1. Co3Pd4Ni (Pmm2): hybrid DFT (HSE06) magnetic moment 1.08 μB/atom
2. ReCo3 (P6_3/mmc), lattice parameters set to ReIr3 values: WC magnetic moment 0.54 μB/atom
3. MnFeNi4Ga2 (P4/mmm): DFT-PBEsol magnetic moment 0.91 μB/atom
4. TbPtAs (F-43m): mBEEF magnetic moment 2.00 μB/atom
5. W2Fe3Si (P6_3/mmc), parallel spins: AM05 magnetic moment 0.75 μB/atom
6. CoPtO3 (Cmmm): WC magnetic moment 0.38 μB/atom
7. Pt6NiBi (P4/mmm): AM05 magnetic moment 0.15 μB/atom
8. MnCuZn6 (P4/mmm), +3% biaxial strain in the (001) plane, other dimensions held: DFT-PBEsol magnetic moment 0.40 μB/atom